Computed values

r²SCAN predicts that HfBe2C2 (space group P-3m1) has an E_form of -0.6 eV/atom.

r²SCAN predicts that BaSiN2 (space group R3) has an E_form of -1.1 eV/atom.

r²SCAN predicts that V47CrGa15BC16 (space group Pm) has an E_form of -0.5 eV/atom.

r²SCAN+rVV10 gives Mg2InN (space group P6_3/mmc) an E_form of -0.6 eV/atom.